Computed values

## zinc-blende CdTe (F-43m), Na on Cd's site next to a vacancy of Te, charge -1, atom: Cd with 1 Cd at 2.87 Å, 3 Te at 2.95 to 3.15 Å and 1 Na at 3.53 Å, 2.1 Å from the defect
HSE06 ΔSCF on r2SCAN geometries results
remark: such values missed their lab check, which had only other elements
core-level Cd 3d binding-energy shift (relative to the perfect crystal): -0.37 eV